Calculated properties

K2HgTe2 in C2/m / PBEsol / lattice constant a: 7.183 Å / length of lattice vector b: 7.034 Å / cell parameter along the c axis: 8.905 Å / D<sub>calc</sub>: 4.187 g/cm3 / nearest-neighbor distance averaged over all atoms: 2.968 Å / lattice angle β of the conventional cell: 109.7 °
HfCr3C2N2 in P-1 / r2SCAN / lattice constant a: 2.867 Å / length of lattice vector b: 4.911 Å / cell parameter along the c axis: 5.954 Å / D<sub>calc</sub>: 8.656 g/cm3 / nearest-neighbor distance averaged over all atoms: 2.045 Å / avg. distance from Hf to its 6 NNs: 2.196 Å